Simulation summary

compound; system; functional; remark; isotropic ⁶⁹Ga hyperfine coupling [MHz]; principal ⁶⁹Ga hyperfine value (smallest in size) [MHz]; principal ⁶⁹Ga hyperfine value (middle in size) [MHz]; principal ⁶⁹Ga hyperfine value (largest in size) [MHz]
low-density amorphous structure of InGaZnO4 at 5.53 grams per cubic centimetre; "Ga atom (neighbours O at 1.81, 1.85, 1.85 and 1.93 Å; nearest metal Zn at 2.88 Å; 6.28 Å from the defect) at an O vacancy holding one H (charge 0; as H on metal; the missing O was bonded to 1 In, 1 Ga and 1 Zn; nearest metals Zn at 1.8 Å, In at 2.4 Å, Ga at 2.8 Å, In at 3.2 Å and Zn at 3.4 Å)"; DFT (r2SCAN); "not checked against measurements; a learned potential made the glass; it may ionize in a larger cell; this method's Ga and In couplings were 30 to 70% too small in two measured radicals; the isotropic part lacks core polarization; this form is never the stable one in HSE06"; 66.8; 65.2; 65.5; 69.6
amorphous In-Ga oxide (In:Ga = 1:5); "Ga atom (neighbours O at 1.84, 1.86, 1.87 and 1.89 Å; nearest metal Ga at 3.08 Å; 4.4 Å from the defect) at an O vacancy (charge +1; the missing O was bonded to 1 In and 2 Ga; nearest metals Ga at 1.6 Å, Ga at 1.7 Å, In at 2.6 Å, Ga at 3.3 Å and In at 3.7 Å)"; HSE06 on r2SCAN geometries; "not checked against measurements; a learned potential made the glass; this method's Ga and In couplings were 30 to 70% too small in two measured radicals; the isotropic part lacks core polarization; this form is never the stable one in HSE06"; 80.5; 76.8; 77.4; 87.4
Ga2O3 (amorphous); "Ga atom (neighbours O at 1.85, 1.87 and 1.87 Å; nearest metal Ga at 2.66 Å; 1.19 Å from the defect) with the most spin in its sphere at an O vacancy holding one H (charge 0; as H on metal; the missing O was bonded to 3 Ga; nearest metals Ga at 1.2 Å, Ga at 1.8 Å, Ga at 2.5 Å, Ga at 3.1 Å and Ga at 3.2 Å)"; LAK on r2SCAN geometries; "not checked against measurements; a learned potential made the glass; the isotropic part lacks core polarization; this form is never the stable one in HSE06"; 2398; 2310; 2312; 2571
a-GaZnO (Ga:Zn = 5:1); "Ga atom (neighbours O at 1.84, 1.84 and 1.94 Å; nearest metal Ga at 3.01 Å; 1.75 Å from the defect) with the most spin in its sphere at an O vacancy (charge +1; the missing O was bonded to 3 Ga; nearest metals Ga at 1.8 Å, Ga at 1.9 Å, Ga at 2.9 Å, Zn at 3.7 Å and Ga at 3.7 Å)"; HSE06 on r2SCAN geometries; "not checked against measurements; a learned potential made the glass; this method's Ga and In couplings were 30 to 70% too small in two measured radicals; the isotropic part lacks core polarization; this form is never the stable one in HSE06"; 3165; 3087; 3087; 3321
a-InGaO (In:Ga = 1:2); "Ga atom (neighbours O at 1.85, 1.86, 1.87 and 1.87 Å; nearest metal Ga at 3.03 Å; 3.97 Å from the defect) at an O vacancy (charge +1; the missing O was bonded to 4 Ga; nearest metals Ga at 1.9 Å, Ga at 2.3 Å, Ga at 2.3 Å, Ga at 2.4 Å and Ga at 3.2 Å)"; LAK on r2SCAN geometries; "not checked against measurements; a learned potential made the glass; the isotropic part lacks core polarization; this form is never the stable one in HSE06"; 37.8; 35.1; 35.6; 42.6
a-In–Ga–Zn–O with cation ratio In:Ga:Zn = 2:1:1; "Ga atom (neighbours O at 1.78, 1.80 and 1.85 Å; nearest metal In at 3.04 Å; 2.18 Å from the defect) at an O vacancy (charge +1; the missing O was bonded to 3 In and 1 Ga; nearest metals In at 1.9 Å, Ga at 2.2 Å, In at 2.7 Å, In at 3.4 Å and In at 3.6 Å)"; HSE06 on r2SCAN geometries; "not checked against measurements; a learned potential made the glass; this method's Ga and In couplings were 30 to 70% too small in two measured radicals; the isotropic part lacks core polarization; this form is never the stable one in HSE06"; 553; 510; 510; 640
a-In–Ga–Zn–O with cation ratio In:Ga:Zn = 1:3:2; "Ga atom (neighbours O at 1.80, 1.84 and 1.84 Å; nearest metal Ga at 3.01 Å; 1.86 Å from the defect) with the most spin in its sphere at an O vacancy (charge +1; the missing O was bonded to 1 In and 2 Ga; nearest metals Ga at 1.8 Å, Ga at 1.9 Å, In at 2.7 Å, Zn at 3.4 Å and In at 3.5 Å)"; DFT (r2SCAN); "not checked against measurements; a learned potential made the glass; this method's Ga and In couplings were 30 to 70% too small in two measured radicals; the isotropic part lacks core polarization; this form is never the stable one in HSE06"; 822; 770; 772; 925
a-GaZnO (Ga:Zn = 1:2); "Ga atom (neighbours O at 1.85, 1.87 and 1.95 Å; nearest metal Zn at 2.81 Å; 1.97 Å from the defect) with the most spin in its sphere at an O vacancy holding one H (charge 0; as H on metal; the missing O was bonded to 2 Ga and 1 Zn; nearest metals Zn at 1.9 Å, Ga at 2.0 Å, Ga at 2.0 Å, Zn at 2.5 Å and Ga at 3.3 Å)"; HSE06 on r2SCAN geometries; "not checked against measurements; a learned potential made the glass; it may ionize in a larger cell; this method's Ga and In couplings were 30 to 70% too small in two measured radicals; the isotropic part lacks core polarization; this form is never the stable one in HSE06"; 2436; 2360; 2365; 2583
a-GaZnO (Ga:Zn = 1:1); "Ga atom (neighbours O at 1.79, 1.84 and 1.89 Å; H at 1.70 Å; nearest metal Zn at 2.90 Å; 1.7 Å from the defect) at an O vacancy holding one H (charge 0; as H on metal; the missing O was bonded to 2 Ga and 2 Zn; nearest metals Zn at 1.9 Å, Ga at 2.1 Å, Ga at 2.1 Å, Zn at 2.3 Å and Zn at 3.2 Å)"; LAK on r2SCAN geometries; "not checked against measurements; a learned potential made the glass; the isotropic part lacks core polarization; this form is never the stable one in HSE06"; 29.0; 26.0; 26.5; 34.5
a-In–Ga–Zn–O with cation ratio In:Ga:Zn = 1:4:1; "Ga atom (neighbours O at 1.79, 1.88 and 1.92 Å; nearest metal In at 3.12 Å; 1.79 Å from the defect) with the most spin in its sphere at an O vacancy (charge +1; the missing O was bonded to 1 In and 2 Ga; nearest metals In at 1.4 Å, Ga at 1.8 Å, Ga at 3.2 Å, Ga at 3.3 Å and Ga at 3.4 Å)"; HSE06 on r2SCAN geometries; "not checked against measurements; a learned potential made the glass; this method's Ga and In couplings were 30 to 70% too small in two measured radicals; the isotropic part lacks core polarization; this form is never the stable one in HSE06"; 1079; 1022; 1025; 1190
a-In–Ga–Zn–O with cation ratio In:Ga:Zn = 1:3:6; "Ga atom (neighbours O at 1.85, 1.87, 1.99 and 2.30 Å; nearest metal Ga at 2.61 Å; 4.3 Å from the defect) at an O vacancy holding one H (charge 0; as H on metal; the missing O was bonded to 1 Ga and 3 Zn; nearest metals Zn at 1.5 Å, Ga at 2.1 Å, Zn at 2.6 Å, Zn at 3.1 Å and Ga at 3.2 Å)"; HSE06 on r2SCAN geometries; "not checked against measurements; a learned potential made the glass; this method's Ga and In couplings were 30 to 70% too small in two measured radicals; the isotropic part lacks core polarization; this form is never the stable one in HSE06"; 1320; 1265; 1267; 1427
amorphous In-Ga-Zn oxide (In:Ga:Zn = 5:1:6); "Ga atom (neighbours O at 1.82, 1.90, 1.94 and 1.96 Å; H at 1.78 Å; nearest metal Zn at 3.11 Å; 1.78 Å from the defect) at interstitial H (charge 0; as H on metal; nearest metals Ga at 1.8 Å, Zn at 2.6 Å, Zn at 2.7 Å, Ga at 2.7 Å and In at 3.1 Å)"; HSE06 on r2SCAN geometries; "a learned potential made the glass; this method's Ga and In couplings were 30 to 70% too small in two measured radicals; the isotropic part lacks core polarization; this form is never the stable one in HSE06"; -147; -118; -159; -163
amorphous In-Ga oxide (In:Ga = 3:1); "Ga atom (neighbours O at 1.83, 1.89, 1.89 and 2.06 Å; nearest metal In at 2.96 Å; 1.69 Å from the defect) at an O vacancy (charge +1; the missing O was bonded to 3 In and 1 Ga; nearest metals Ga at 1.7 Å, In at 1.9 Å, In at 2.4 Å, In at 3.2 Å and Ga at 3.4 Å)"; DFT (r2SCAN); "not checked against measurements; a learned potential made the glass; it may ionize in a larger cell; this method's Ga and In couplings were 30 to 70% too small in two measured radicals; the isotropic part lacks core polarization; this form is never the stable one in HSE06"; 789; 756; 758; 852
a-In–Ga–Zn–O with cation ratio In:Ga:Zn = 1:1:2; "Ga atom (neighbours O at 1.81, 1.83 and 1.87 Å; nearest metal Zn at 2.77 Å; 1.87 Å from the defect) with the most spin in its sphere at an O vacancy (charge +1; the missing O was bonded to 1 In, 1 Ga and 2 Zn; nearest metals Ga at 1.9 Å, Zn at 1.9 Å, In at 2.1 Å, Zn at 2.4 Å and In at 3.3 Å)"; HSE06 on r2SCAN geometries; "not checked against measurements; a learned potential made the glass; it may ionize in a larger cell; this method's Ga and In couplings were 30 to 70% too small in two measured radicals; the isotropic part lacks core polarization; this form is never the stable one in HSE06"; 1015; 957; 960; 1127
a-GaZnO (Ga:Zn = 2:1); "Ga atom (neighbours O at 1.86, 1.89 and 1.93 Å; nearest metal Zn at 2.80 Å; 1.69 Å from the defect) with the most spin in its sphere at an O vacancy (charge +1; the missing O was bonded to 3 Ga; nearest metals Ga at 1.7 Å, Ga at 2.4 Å, Zn at 3.3 Å, Zn at 3.4 Å and Ga at 3.5 Å)"; LAK on r2SCAN geometries; "not checked against measurements; a learned potential made the glass; the isotropic part lacks core polarization; this form is never the stable one in HSE06"; 3303; 3224; 3226; 3460
a-InGaO (In:Ga = 1:1); "Ga atom (neighbours O at 1.83, 1.83, 1.84, 1.96 and 2.25 Å; nearest metal In at 2.95 Å; 3.95 Å from the defect) at interstitial H (charge 0; as H on metal; nearest metals In at 1.9 Å, Ga at 2.3 Å, In at 2.5 Å, Ga at 2.9 Å and In at 3.1 Å)"; HSE06 on r2SCAN geometries; "a learned potential made the glass; the structure isn't a minimum in HSE06; this method's Ga and In couplings were 30 to 70% too small in two measured radicals; the isotropic part lacks core polarization; this form is never the stable one in HSE06"; -29.9; -25.1; -32.0; -32.8